r2SCAN+rVV10 run on La₂ZrO₅ in Pnma, no. 62 finished: bulk modulus = 148 GPa
HSE06 run on double perovskite Sr₂InTaO₆ finished: net spin moment = 0.00 μ_B/atom
r2SCAN+rVV10 run on BiScO4 in P2/c finished: shear modulus G = 68 GPa, Young's modulus = 179 GPa
r2SCAN+rVV10 run on AuAl₁₅Bi₈As₈ in C2, no. 5 finished: shear modulus G = 25 GPa, Young's modulus = 65 GPa
r2SCAN run on Ti₄TaMo in C2/m, no. 12, (201) slab finished: E_vac − EF = 3.55 eV
r2SCAN+rVV10 run on CdGa₄Sb₄S in R3m, no. 160 finished: net spin moment = 0.00 μ_B/atom
r2SCAN run on GaTaF₆ in C2/c, no. 15, no spin finished: volume per atom = 17.3 Å³/atom
r2SCAN run on Rb3AlO3 in C2/m finished: donor level depth EC − ED (hydrogenic model) = 122.3 meV, effective donor Bohr radius aD = 7.5 angstrom, effective static dielectric constant seen by a point charge = 8.7
r2SCAN run on Gd₂InGe₂ in P4/mbm, no. 127 finished: shear modulus G = 38 GPa, Young's modulus = 96 GPa
r2SCAN run on Cu3CrSe4 in P-43m finished: net spin moment = 0.12 μ_B/atom
r2SCAN run on ordered Hf₁.₅Zr₀.₅N in C2/m, no. 12, dilute W impurity finished: solution energy of W = 1.55 eV, solution enthalpy ΔH_sol of W at the solid solubility limit = 1.73 eV, change in supercell volume due to one W atom = -8.4 Å^3
GW (G0W0@HSE06) run on HgBeS₂ in I4̄2d, no. 122, start: HSE06 finished: computed Eg = 3.15 eV